Formula, Space group, Functional, Result
Sr2RhAu, Amm2, DFT-r2SCAN, unscreened free-carrier plasma energy ħω_p 1.70 eV; lowest principal unscreened plasma frequency 1.39 eV; lowest bulk plasmon energy 5.78 eV; fraction of incident sunlight absorbed by an opaque specimen 49 %; light transmittance τ_v of a 10 nm layer 33 %; energy width ΔE of the hyperbolic window 0.00 eV
Ba2PtRhN2, Pmmm, DFT-r2SCAN, unscreened free-carrier plasma energy ħω_p 4.59 eV; lowest principal unscreened plasma frequency 1.55 eV; fraction of incident sunlight absorbed by an opaque specimen 50 %; light transmittance τ_v of a 10 nm layer 62 %; average interband ε₂ between 800 and 2500 nm 9.5
Sr3Ni2Cu2P4, P-3m1, DFT-r2SCAN, unscreened free-carrier plasma energy ħω_p 3.14 eV; lowest principal unscreened plasma frequency 0.16 eV; lowest bulk plasmon energy 14.77 eV; fraction of incident sunlight absorbed by an opaque specimen 59 %; light transmittance τ_v of a 10 nm layer 48 %; energy width ΔE of the hyperbolic window 0.34 eV
TaNbMn, I4mm, DFT-r2SCAN, unscreened free-carrier plasma energy ħω_p 5.37 eV; lowest principal unscreened plasma frequency 4.16 eV; lowest bulk plasmon energy 10.62 eV; fraction of incident sunlight absorbed by an opaque specimen 38 %; light transmittance τ_v of a 10 nm layer 10 %; energy width ΔE of the hyperbolic window 0.00 eV
Pd3PtSb, C2/m, DFT-r2SCAN, unscreened free-carrier plasma energy ħω_p 4.61 eV; lowest principal unscreened plasma frequency 3.47 eV; localized surface plasmon resonance quality factor −ε_1/ε_2 at 633 nm 0.34; fraction of incident sunlight absorbed by an opaque specimen 36 %; light transmittance τ_v of a 10 nm layer 28 %; energy width ΔE of the hyperbolic window 0.00 eV
Ca3Ni8In4, P6_3mc, DFT-r2SCAN, unscreened free-carrier plasma energy ħω_p 2.39 eV; lowest principal unscreened plasma frequency 1.79 eV; localized surface plasmon resonance quality factor −ε_1/ε_2 at 633 nm 0.48; fraction of incident sunlight absorbed by an opaque specimen 36 %; light transmittance τ_v of a 10 nm layer 29 %; average interband ε₂ between 800 and 2500 nm 43
YNi3Si3, I4/mmm, DFT-r2SCAN, unscreened free-carrier plasma energy ħω_p 4.99 eV; lowest principal unscreened plasma frequency 3.32 eV; lowest bulk plasmon energy 18.31 eV; fraction of incident sunlight absorbed by an opaque specimen 45 %; light transmittance τ_v of a 10 nm layer 35 %; energy width ΔE of the hyperbolic window 0.00 eV
Ga4Al3, P6_3/m, DFT-r2SCAN, unscreened free-carrier plasma energy ħω_p 6.45 eV; lowest principal unscreened plasma frequency 5.11 eV; lowest bulk plasmon energy 14.05 eV; localized surface plasmon resonance quality factor −ε_1/ε_2 at 633 nm 1.7; fraction of incident sunlight absorbed by an opaque specimen 15 %; light transmittance τ_v of a 10 nm layer 10 %
Sc7Zr2, P-31m, DFT-r2SCAN, unscreened free-carrier plasma energy ħω_p 2.01 eV; lowest principal unscreened plasma frequency 1.77 eV; lowest bulk plasmon energy 13.90 eV; localized surface plasmon resonance quality factor −ε_1/ε_2 at 633 nm 0.11; fraction of incident sunlight absorbed by an opaque specimen 42 %; light transmittance τ_v of a 10 nm layer 29 %
SrPdAuGa2, I-4m2, DFT-r2SCAN, unscreened free-carrier plasma energy ħω_p 5.43 eV; lowest principal unscreened plasma frequency 5.15 eV; lowest bulk plasmon energy 11.49 eV; localized surface plasmon resonance quality factor −ε_1/ε_2 at 633 nm 0.97; fraction of incident sunlight absorbed by an opaque specimen 29 %; light transmittance τ_v of a 10 nm layer 39 %
GaSn2Bi, P4/mmm, r2SCAN+rVV10, unscreened free-carrier plasma energy ħω_p 8.12 eV; lowest principal unscreened plasma frequency 7.69 eV; lowest bulk plasmon energy 13.29 eV; localized surface plasmon resonance quality factor −ε_1/ε_2 at 633 nm 1.2; fraction of incident sunlight absorbed by an opaque specimen 16 %; light transmittance τ_v of a 10 nm layer 12 %
Hf4C2PS, P-6m2, DFT-r2SCAN, unscreened free-carrier plasma energy ħω_p 3.95 eV; lowest principal unscreened plasma frequency 2.35 eV; lowest bulk plasmon energy 20.82 eV; fraction of incident sunlight absorbed by an opaque specimen 50 %; light transmittance τ_v of a 10 nm layer 37 %; energy width ΔE of the hyperbolic window 0.08 eV